CBr2OS in P21/c by vdW-DF2 (remark: doubtful) → mean electron mass 2.85 electron masses